AgPtRhO4 (P2/m) by DFT (r2SCAN) => volume 13.4 Å³ per atom
WC-type molybdenum phosphide, (11-22)-oriented surface by DFT (r2SCAN) => work function 4.54 eV
Cs2Pb2O3 (R-3m) by hybrid DFT (HSE06) => volume 27.7 Å³ per atom
NaMgBi (Pbca), temperature: 300 by Boltzmann equation in PET-MAD, on a structure that the potential relaxed and DFT didn't => share of the lattice thermal conductivity that is tunnelling between modes at 300 K by the Boltzmann equation in a learned potential 17.00 %, share of the heat-carrying phonons' scattering that is by four-phonon collisions at 300 K by the Boltzmann equation in a learned potential 11.0 %, free path beyond which half of the heat is carried at 300 K by the Boltzmann equation in a learned potential 15.4 nm, lattice thermal conductivity along a at 300 K by the Boltzmann equation in a learned potential 0.99 W/(m K), lattice thermal conductivity along b at 300 K by the Boltzmann equation in a learned potential 0.84 W/(m K), lattice thermal conductivity along c at 300 K by the Boltzmann equation in a learned potential 0.87 W/(m K)